Ni2CoFe3(PO4)6 (space group R3)
functional: r2SCAN+U
logarithmic derivative of the magnetic moment with respect to volume: 1.47
modulus of hydrostatic compression: 116 GPa

hexagonal plutonium diboride (PuB₂) (space group No. 191)
functional: r²SCAN
ρ: 12.5 g cm⁻³
experimental value: density = 12.81 g/cm³ (hexagonal, theoretical density)

trigonal CrF₆Tl₂ (space group No. 164)
functional: r2SCAN+U shifted to the HSE06 gap
calculated absorption edge offset above E_g: 0.13 eV
photon energy at which the direct absorption coefficient reaches 10 μm⁻¹: 4.60 eV
589 nm absorption coefficient due to k-conserving transitions: 0.00 per μm
η_max of an ideal 0.5 μm thick solar cell (direct transitions only): 7.9 %

C26H6F10N2 (space group P-1)
functional: r2SCAN+rVV10
energy separation between the two highest valence bands: 0.07 eV

rhombohedral BiFrO₈Se₂ (space group No. 148)
functional: r2SCAN shifted to the HSE06 gap
long-wavelength index of refraction: 1.78
high-frequency relative permittivity: 3.16
refractive index n (λ = 589 nm): 1.81
zero-frequency electronic birefringence Δn(0): 0.015
optical anisotropy Δn (589 nm): 0.016
Abbe coefficient: 32

orthorhombic CeF₅Tl (space group No. 71)
functional: r²SCAN
EFG V_zz (Tl): 7.06 ×10²¹ V/m²
asymmetry parameter of the electric field gradient at Tl: 0.49
EFG V_zz (Ce): 14.5 ×10²¹ V/m²
asymmetry parameter of the electric field gradient at Ce: 0.26

hexagonal Au₃Ba₂Zn₆ (space group No. 189)
functional: r²SCAN
mean atoms-in-molecules (AIM) charge on Ba: 1.29 e
mean atoms-in-molecules (AIM) charge on Au: -1.06 e
mean atoms-in-molecules (AIM) charge on Zn: 0.10 e

tetragonal Ir₅Ta₄W (space group No. 123)
functional: r²SCAN
mean imaginary dielectric constant ε₂ due to interband transitions at wavelengths of 800 to 2500 nm: 13

Na3PdH5 (space group P4/mbm)
functional: r²SCAN
electron eff. mass (ab plane): 0.79 m_e
electron effective mass along c: 0.43 m_e

La6Al3S14 (space group P3)
functional: r²SCAN
shear modulus G: 27.2 GPa
elastic modulus: 71.2 GPa
Poisson's ratio ν: 0.31
ρ: 4.19 g cm⁻³
modulus of hydrostatic compression: 60.9 GPa
universal elastic anisotropy (A_U): 0.30

monoclinic AlNi₂Si (space group No. 4)
functional: r²SCAN
color coordinate L*: 78
redness (a*): -1
CIE 1976 b* coordinate: 0.00
CIE 1976 a,b chroma: 1

tetragonal FeMnTe₂ (space group No. 115)
functional: r²SCAN
average spin moment per Mn atom including induced moments: 4.3 μB
average spin moment per Fe atom including induced moments: 3.55 μB